Simulation summary

According to r2SCAN ΔSCF on r2SCAN+rVV10 geometries, a surface Hf atom (bonded to 3 O and 4 F, and to O of the adsorbate; 2.1 Å below the adsorbate-free surface's top heavy atom) beside intact adsorbed CoCp(CO)2 on fluorinated monoclinic HfO2(-111) surface (18.3 F/nm²) (coverage 0.76 per nm²) (remark: its lab check passed, but had no case like this; the surface is metastable, as it has a lower form; a bond of the surface opens; less sure, as electrons probably drifted into a level that the hole pulls down; less sure for a transition metal in a compound) has a core-level Hf 4f7/2 binding-energy shift (relative to the substrate's own line) of 0.63 eV and a final-state (screening) part of the Hf 4f7/2 shift (relative to the substrate's own line) of -0.11 eV.